{"compound": "Y3BiSb2", "space_group": "P-3m1", "method": "r2SCAN+rVV10", "interband contribution to ε2 at 0.5 eV": 3.4, "interband contribution to ε2 at 0.75 eV": 0.67, "interband contribution to ε2 at 1 eV": 8.7, "interband contribution to ε2 at 1.25 eV": 15, "interband contribution to ε2 at 1.5 eV": 13, "interband contribution to ε2 at 2 eV": 13}